DFT results

amorphous mixed oxide of indium, gallium and zinc in the atomic proportions 4:1:1, O atom (bonded to 2 In and 1 Ga; 3.21 Å from the defect) at an O vacancy (charge 0; the missing O was bonded to 4 In; nearest metals In at 2.0 Å, In at 2.1 Å, In at 2.5 Å, In at 2.7 Å and Ga at 3.4 Å)
functional: LAK on r²SCAN geometries
remark: such values missed their lab check; a learned potential made the glass
¹⁷O quadrupole coupling constant (C_Q): 4.73 MHz